First-principles data

- CoNi2Si6 (space group Immm, orthorhombic), (100) slab, non-spin-polarized: DFT-r2SCAN E_surf 1.59 J m-2
- Al2Ti3Si2O13 (space group P31m, trigonal), (11-22) slab: DFT-r2SCAN E_surf 1.34 J m-2